formula; symmetry; system; functional; result
α-Al2O3; -; Pd-on-Al substitution (Pd_Al), charge -1, spin 1, about C3 symmetry, nucleus: O with 3 Al at 1.81 to 1.95 Å and 1 Pd at 2.18 Å, 2.18 Å from the atom with the most spin, mean of 6 alike; PBEsol on HSE06 geometries; "¹⁷O A_iso -30.1 MHz; ¹⁷O anisotropic HFCC A_aniso (A∥ = A_iso + 2A_aniso) -9.73 MHz; ¹⁷O CQ 2.09 MHz; N↑ − N↓ in the atom's Voronoi cell 0.112 electrons"
monoclinic HfO2; P21/c; C on O's site next to Nb on Hf's site, charge +2, spin 1/2, on the O site with 3 Hf at a mean 2.08 Å, about C1 symmetry, nucleus: O with 3 Hf at 2.05 to 2.11 Å, 2.8 Å from the atom with the most spin; HSE06 hybrid DFT; "¹⁷O A_iso -7.52 MHz; ¹⁷O anisotropic HFCC A_aniso (A∥ = A_iso + 2A_aniso) -2.91 MHz; ¹⁷O CQ -0.81 MHz; electric field gradient asymmetry parameter 0.54; N↑ − N↓ in the atom's Voronoi cell 0.018 electrons; PAW-sphere s spin population of the atom 0.001 electrons"